Simulation summary

* ScSbSe2Te (R3m), sheet, 2 layers: PBE+D3(BJ) energy of cleavage 0.57 J m⁻²
* tetragonal Mo2CuNiAl8 (P4/mmm), neutral vacant Mo site (next to 8 Al and 2 Ni), supercell size: 24 atoms, reference: pure elements: r²SCAN (remark: doubtful: it includes the strain energy of another functional's geometry) E_form 3.37 eV